Simulation summary

DFT-LDA run on rutile cell of 8 TiO2 formula units in which zirconium replaces 3 of the titanium atoms, one quasi-random cell, stress-free, space group Cm, the ideal rutile cell's axes a ≤ b (remark: not checked against measurements) finished: lattice constant a = 4.655 Å, lattice constant b = 4.657 Å, lattice constant c = 3.036 Å, volume per formula unit = 32.91 Å³, largest deviation of a cell angle from 90° = 0.2 degrees